Computed values

formula, symmetry, method, enthalpy of formation [eV atom⁻¹]
Hf2RuAu, Fm-3m, DFT (PBEsol), -0.47